alpha-Al2O3 (R-3c), N on O's site next to Si on Al's site, in its lowest form at each charge / DD-r²SCAN (remark: the supercell may bias an open shell's anisotropy; not checked against measurements) / lowest principal value of the elastic dipole tensor for q = +1, EF = E_VBM (positive = expansive): -5.3 eV / intermediate principal value of the force dipole tensor (elastic dipole, positive for dilation of the crystal) in the +1 charge state, EF at the valence band top: -2.3 eV / elastic dipole tensor, max. principal value (q = +1, EF at VBM, > 0 for expansion): 5.4 eV
polar orthorhombic hafnium oxide (#29), Sr_{Hf}–Ti_{Hf} pair, ground-state structure at each charge state q / r²SCAN (remark: the pair may not be bound; the supercell may bias an open shell's anisotropy; not checked against measurements) / lowest principal value of the elastic dipole tensor for q = -3, EF = E_VBM (positive = expansive): 14.7 eV / intermediate principal value of the force dipole tensor (elastic dipole, positive for dilation of the crystal) in the -3 charge state, EF at the valence band top: 20.6 eV / elastic dipole tensor, max. principal value (q = -3, EF at VBM, > 0 for expansion): 29.5 eV